First-principles data

At the ωB97X-D3(BJ) level, the product complex of the gas-phase protolysis RhCp(CO)2 + CH3OH → Rh(CH3O)(CO)2 + CpH (S = 0) shows a d(H–C) for the bond formed by the reaction of 1.10 Å and a Mayer bond order of the H–C bond formed in the reaction of 0.92. At the PBE0-D3(BJ) level, the gas-phase reaction SnCl3(NiPr2) → SnHCl3 + iPrN=CMe2 shows an absolute value of the TS imaginary frequency of 919 cm-1, a R_TS(C-H) for bond breaking of 1.714 Å, a R_TS(Sn-N) for bond breaking of 2.126 Å and a R_TS(Sn-H) for bond formation of 1.896 Å.